Calculated properties

Calculations on a neutral Co-on-Li antisite in LiZrCoGe (F4̄3m, No. 216) (32-atom simulation cell) with DFT (LDA) yield a net spin moment of the cell of 2 μB and a largest spin moment on one atom of 1.246 μB.
With HLE16, we obtain for a neutral Ac vacancy in Na2AcYS4 (P2/m) (32-atom cell) a net spin moment of the cell of 2.999 μB and a largest spin moment on one atom of 0.366 μB.
With PBEsol+D3, we obtain for a neutral missing In atom (site 7 of 8) in In₈P₇Sb (R3m, No. 160) (48-atom simulation cell) (remark: doubtful) a net spin moment of the cell of 0.001 μB and a largest spin moment on one atom of 0.000 μB.
Calculations on C at the Se position in wurtzite magnesium selenide (P6₃mc, No. 186) (substitution level 1/24) with mBEEF yield a net spin moment of the cell of 1.998 μB.
Calculations on a neutral missing Cu atom in CuFeI₄ (C2, No. 5) (36-atom simulation cell) with BEEF-vdW (remark: doubtful) yield a net spin moment of the cell of 0.003 μB and a largest spin moment on one atom of 3.379 μB.
Calculations on a neutral Se-on-Mo antisite in W₂MoSe₂Te₄ (P6̄m2, No. 187) (36-atom simulation cell) with DFT (LDA) yield a net spin moment of the cell of 0.001 μB and a largest spin moment on one atom of 0.000 μB.
Calculations on Cd at the Sc position in RbScGeBr₆ (P312, No. 149) (substitution level 1/6) with r²SCAN+D3(BJ) yield a net spin moment of the cell of 1 μB and a largest spin moment on one atom of 0.070 μB.
Calculations on N at the O position (4-fold site) in In₆WO₁₂ (R3̄, No. 148) (doped with 8.33% nitrogen) with DFT-r2SCAN yield a net spin moment of the cell of 1 μB.
Calculations on N at the O position (site 3 of 5) in magnesium chromate (C2/m, No. 12) (substitution level 1/32) with r²SCAN+rVV10 yield a net spin moment of the cell of 1 μB and a largest spin moment on one atom of 0.585 μB.
Calculations on Sn substituting for Sb (site 4 of 4) in Ga5Al2Sb7 (I-4m2) (7.14% Sn) with RS-DDH (remark: doubtful) yield a net spin moment of the cell of 0.000 μB and a largest spin moment on one atom of 0.000 μB.
With DFT-HSE06, we obtain for a neutral Sb vacancy in Ga4PAs2Sb (Amm2) (32-atom cell) (remark: doubtful: the k-mesh, or the interpolation on it, may be too coarse) a net spin moment of the cell of 0.250 μB.
With DFT-r2SCAN, we obtain for a neutral missing C atom in Cs₂LiCoC₆N₆ (Fm3̄m, No. 225) (32-atom simulation cell) a net spin moment of the cell of 2 μB and a largest spin moment on one atom of 1.379 μB.
With MS0, we obtain for neutral Li in an interstitial position in spinel Sc₂MnS₄ (28-atom simulation cell) (remark: not the ground state; doubtful: the moment doesn't fit the electron count, so bands are partly filled on this k-mesh) a net spin moment of the cell of 19.11 μB and a largest spin moment on one atom of 4.389 μB.
Calculations on Sb at the Zn position in MgCd₂ZnTe₄ (Pm, No. 6) (substitution level 1/4) with DFT-PBEsol (remark: doubtful) yield a net spin moment of the cell of 0.157 μB and a largest spin moment on one atom of 0.043 μB.
Calculations on F at the O position in Mg₂ZrO₄ (I4₁/amd, No. 141) (substitution level 1/16) with DFT-r2SCAN yield a net spin moment of the cell of 1 μB and a largest spin moment on one atom of 0.222 μB.
With DFT-r2SCAN, we obtain for Zr at the Sc position in MgScCrS₄ (Imma, No. 74) (substitution level 1/4) (remark: doubtful: the moment doesn't fit the electron count, so bands are partly filled on this k-mesh) a net spin moment of the cell of 12.78 μB and a largest spin moment on one atom of 3.062 μB.